Simulation summary

Compound; Case; Method; Remark; Result
fcc Ir(100) with one adsorbed Ru atom per cell; 118 Å² surface cell; PBEsol + SOC + Boltzmann transport; the same calculation in r2SCAN missed its lab check; "diffuseness 1 - p of electron scattering (share of drift momentum lost, 0 if specular) 0.553; added resistivity times thickness per surface of a thick film 4.25 μΩ cm nm; diffuse-scattering cross-section per defect 33.6 Å²; rise in resistivity times thickness over the clean surface's, scaled to one defect per nm² 2.58 μΩ cm nm"
O vacancy near the interface of monoclinic HfO2(001) on amorphous SiO2; 0.7 Å into the monoclinic HfO2 from interface 1, total charge +2, reaction: H in the O vacancy + H on a nearby anion → the vacancy + H2; DFT-r2SCAN; "one path at one site in one model; not checked against measurements"; "forward barrier 0.90 eV; reverse barrier 0.37 eV; reaction energy (final less initial state) 0.53 eV"